formula, space group, system, functional, remark, result, expt.
(1 0 0)-oriented lambda-NdBO3 surface, -, "top layer BO3, then Nd", r²SCAN, -, surface energy 1.15 J/m², -
tungstenite (WS2), "P63/mmc, #194", H_i defect, HSE06, shallow levels aren't counted, highest stable charge 1 e; lowest stable charge -1 e, -
(1 0 0)-oriented orthorhombic AlLaBa2Te5 surface, "Cmc21, #36", "top layer AlLaBa2Te5, then AlLaBa2Te5", r2SCAN+rVV10, -, outer atoms move out from slab middle (La) -0.19 Å; outer atoms move out from slab middle (Ba) -0.22 Å; outer atoms move out from slab middle (Al) -0.57 Å, -
(1 0 -1)-oriented monoclinic Sn5Co2La4 surface, "C2/m, #12", "top layer Sn, then La", r²SCAN, -, tensile surface stress averaged over directions 1.2 N/m, -
(1 1 1)-oriented CsCl-type BeRh surface, -, "top layer Rh, then Be", r²SCAN, -, work function 4.36 eV, -
alpha-quartz SiO2, "P3221, #154", (C_O–Cu_i) defect complex, r²SCAN, the host may rearrange around C_O–Cu_i(-3); C_O–Cu_i(-3) may not be converged; the host may rearrange around Cu_i(-1), binding energy (positive if they attract) (C_O(-2) + Cu_i(-1) → C_O–Cu_i(-3)) 0.28 eV, -
(01-12)-oriented trigonal Mo2ZnBaO8 surface, "P-3m1, #164", "top layer 2 O, then O", r²SCAN, -, surface energy 0.35 J/m², -
tetragonal ordered AgIn0.5Ga0.5Te2, "I-4, #82", Mg_In defect, r2SCAN+rVV10 with HSE06 band edges, -, transition level above valence band (0/-1) 0.04 eV; transition level below conduction band (0/-1) 1.09 eV, -
(1 0 1)-oriented orthorhombic AuMg4Ca surface, "Pmma, #51", "top layer half a plane of Mg, then Ca", r²SCAN, -, surface energy 0.78 J/m², -
B2 TiRu, Pm-3m, "(110) surface, ending in TiRu over TiRu", r²SCAN, -, tensile surface stress averaged over directions 2.6 N/m, -
BaPbF6, R-3, self-trapped hole, r²SCAN, -, trapping energy 1.52 eV; level above valence band 4.11 eV; distortion energy 2.59 eV, -
tetragonal GaCd2AgSe4, "I-42m, #121", Tm_Cd defect, HSE06, 4f levels left out, transition level above valence band (+1/0) 1.43 eV; transition level below conduction band (+1/0) 0.01 eV, -
monoclinic NbInO4, "P2/c, #13", H_i defect, DD-RSH-CAM, further charges may be stable, transition level above valence band (+1/0) 4.84 eV; transition level below conduction band (+1/0) 1.11 eV, -
cubic BAs, "F-43m, #216", (V_B–H_i) defect complex, HSE06, -, transition level above valence band (0/-1) 0.64 eV; transition level below conduction band (0/-1) 1.18 eV; transition level above valence band (-1/-2) 1.09 eV; transition level below conduction band (-1/-2) 0.74 eV, -
tetragonal AgMgSb, "I-4c2, #120", H_i defect, DD-RSH-CAM, -, transition level above valence band (+1/0) 0.15 eV; transition level below conduction band (+1/0) 0.00 eV, -
(0 0 1)-oriented tetragonal AlMnSi surface, "I4mm, #107", "top layer Si, then Mn, from the bulk band edges", HSE06, -, ionization energy 5.78 eV, -
open-framework Si (Si24), "Cmcm, #63", "(0 0 1) surface, top layer Si, then Si and Si, from the bulk band edges", HSE06, -, electron affinity 3.89 eV, "Si (diamond, Fd-3m): electron affinity = 4.05 eV (300 K)"
(1 1 0)-oriented tetragonal Ga2BiS4 surface, "P4/nnc, #126", "top layer half a plane of Bi, then S", r²SCAN, -, computed gap at face 2.01 eV, -
(1 0 0)-oriented triclinic C14H14CuN4O8 surface, "P-1, #2", "top layer H (out of OH), then half a plane of H, half a plane of C, C, half a plane of H, half a plane of H, N, N, half a plane of C, C, C, half a plane of H, H, O (out of OH) and CO", r2SCAN+rVV10, -, surface energy 0.33 J/m², -
(0 1 1)-oriented orthorhombic AgDySe2 surface, "P212121, #19", "top layer Ag, then Se", r²SCAN, -, outer atoms move out from slab middle (Ag) -1.09 Å, -
orthorhombic Mg2GeSe4, "Pnma, #62", "V_Ge defect, optimal growth conditions for forming the defect", r2SCAN with HSE06 band edges, further charges may be stable, formation energy with Fermi level in mid gap 2.13 eV, -
Y4Fe3B6, C2/m, "(100) surface, ending in Y over FeB2", r²SCAN, -, work function 2.55 eV, -
hexagonal ZnTe, "P63mc, #186", "Co_Zn defect, Wyckoff site 2b, x = 1/3, y = 2/3, z = 0.12", r2SCAN+rVV10 with HSE06 band edges, further charges may be stable, emission width at 300 K (hole capture at charge -1) 0.22 eV, -
(1 1 0)-oriented chalcopyrite CdSiAs2 surface, -, "top layer As, then CdSi, from the bulk band edges", r²SCAN, -, electron affinity 4.04 eV, "CdSiAs2 (chalcopyrite, I-42d): electron affinity = 3.85 eV"